According to r2SCAN, the recoil ejection of HF from the surface of rearranged form of amorphous HfO2 with F, then modified (added HF: 5.0 per nm²) (outward momentum normal to the surface imparted to the entire HF moiety, attached via 1 F–Hf bond with its F lying 2.49 Å beneath the topmost atom, 1.19 nm² simulation cell, 0 K) (remark: a learned potential made the glass) has a F–Hf distance (bond to the surface, before recoil) of 2.34 Å, a r(F–H) within the group, before the kick of 1.03 Å, a Σq_Bader of the group before the kick of -0.04 e, an atoms-in-molecules (AIM) charge on the kicked F before the impulse of -0.83 e and an average Bader charge on the bonded Hf neighbours prior to recoil of 2.64 e.